pristine Si0.5Ge0.5(100) with buckled dimers in a p(2×2) arrangement, Ru atom (bonded to H and 6 C, and to 2 Si and Ge of the surface) of intact adsorbed Ru(EtCp)2, adsorbate coverage of 0.82 per nm² | r2SCAN ΔSCF on r2SCAN+rVV10 geometries (remark: its lab check passed, but had no case like this; one random arrangement of the alloy; partly dissociated, with a bond stretched by over 18%; its calibration, in a metal, may not carry over; less sure for a transition metal in a compound) | E_B(Ru 3d5/2) (adsorbate-free surface E_vac = 0, calibrated to one experimental line) 285.42 eV
splitting of surface-bound SiClOCH3 into surface-bound CH3O and SiCl on the Si-terminated (210) face of HfSi (b shortest, a longest) | harmonic transition-state theory on rev-vdW-DF2 (remark: this method missed its lab check on barriers) | log10 k_f(200 °C) in s⁻¹ 7.3 | log10 k_f(300 °C) in s⁻¹ 8.3 | log10 k_f(400 °C) in s⁻¹ 9.1 | log10 of the reverse rate coefficient in s⁻¹ per surface site at 300 °C, for unit coverages of the reacting species 7.4
amorphous Ga-Zn oxide (Ga:Zn = 1:1), O atom (bonded to 2 Ga and 1 Zn; 2.68 Å from the defect) at an O vacancy (charge 0; the missing O was bonded to 2 Ga and 1 Zn; nearest metals Ga at 1.5 Å, Ga at 1.7 Å, Ga at 3.5 Å, Ga at 3.6 Å and Zn at 3.6 Å) | LAK on r2SCAN geometries (remark: such values missed their lab check; a learned potential made the glass; includes a lasting rearrangement of the glass) | ¹⁷O NMR quadrupolar coupling parameter C_Q 4.61 MHz
reaction Rh(EtCp)(chd)* → Rh(cyclo[C(CHCH3)CHCHCHCH])(chd)* + H* on Rh(111) precovered with 7.6 CO per nm², 1.57 nm² cell, chd: 1,3-cyclohexadiene | RPBE//rev-vdW-DF2 (remark: any barrier to entering the layer is left out) | transition-state level on the energy profile, with the gas-phase reactant as zero 1.68 eV
monolayer HfS2 on a polar monolayer of CuBiP2S6, √3×√3 on 1×1 cells, rotated by 30°, the polar layer strained to fit, the polar layer's dipole towards HfS2, which lies on its side with the Cu | r2SCAN+rVV10 (remark: not checked against measurements) | E_VBM(HfS2) − E_VBM(polar layer) -0.665 eV | valence band maximum of HfS2 relative to the vacuum level below the polar layer -7.046 eV | conduction band offset ΔE_c (HfS2 minus polar layer) -1.421 eV | E_CB of HfS2 on the vacuum scale (zero in the vacuum beneath the polar layer) -5.434 eV
CH2CHCHC adsorbed on Al/Cu-terminated η2-CuAl(001) (axes b < c < a) | rev-vdW-DF2 | nearest-neighbour C_ads–Al_surf distance 1.93 Å | nearest-neighbour C_ads–Cu_surf distance 2.14 Å | d_max(C-C) within the adsorbate 1.50 Å | largest C-H bond length inside the adsorbate 1.11 Å
saddle point for the gas-phase SiH2I2 + (CH3)3CNH2 → SiHI2NHC(CH3)3 + H2 protonolysis reaction, singlet PES | ωB97X-D3(BJ) | imaginary frequency magnitude 1574 cm⁻¹ | internuclear distance R(Si–H) of the additional bond between the two reactant fragments 1.85 Å | Mayer bond order of the additional Si–H bond between the two reactants 0.20 | Σq_Hirshfeld (atoms of reactant 1) -0.18 e
a single W adatom on Ag(100) | r2SCAN+rVV10 | energy change when the adatom swaps with a surface atom -0.967 eV
interstitial carbon close to the interface of SiO2 with the (11-20) face of 4H-SiC, 1.3 Å into the amorphous SiO2 from interface 2, bonded to 1 C + 1 H + 1 O + 1 Si at charge +2, bonded to 1 O + 2 Si at charge -2 | HSE06 hybrid DFT (remark: one site in one model; a metastable level; the defect moves or rebonds away from this site; this method missed its lab check) | +1/0 trap level above the valence band edge of amorphous SiO2 2.42 eV | depth of the (+1/0) defect level below the conduction band edge of amorphous SiO2 5.05 eV
normal Si–Si bond plus one extra F atom near the interface of SiO2 with Si0.75Ge0.25(001) pseudomorphically strained to Si, depth in Si0.75Ge0.25 = 1.6 Å, relative to interface 1 | r2SCAN meta-GGA (remark: one site in one model; its depth differs with its charge; not checked against measurements) | binding energy of F (positive for bound) referenced to the F interstitial 8.4 Å deep in Si0.75Ge0.25, E_F at the conduction-band minimum of Si0.75Ge0.25 1.19 eV
a-SiO2 (4.1 OH/nm²), band of the bend of OH bonded to Si (mixed with the Si-O stretch of OH bonded to Si; the lower in wavenumber of 2 such; one mode per cell) at the reacting site after the step O-H* + O-Hf(OH)3* → (O)2Hf(OH)2* + H2O (earlier: HfCl4 binds at O-H and loses Cl as HCl, then H2O replaces the grafted group's Cl with OH, releasing HCl (three times)), A_cell = 1.5 nm² | GGA-PBEsol (remark: such values missed their lab check in r2SCAN+rVV10; one small patch, and a learned potential made the glass; the product may have lower forms) | band position (harmonic approximation) 951 cm⁻¹
alpha-GaN, arsenic-lithium pair (As_{N}–Li_{Ga}), charge -1, spin 1/2, about C3v symmetry, nucleus: As with 3 Ga at 2.30 Å and 1 Li at 2.39 Å, part of the defect and with the most spin | DD-PBE0 on HSE06 geometries | arsenic-75 quadrupolar coupling constant C_Q 182 MHz | site spin magnetisation (Voronoi-cell integration) 0.453 electrons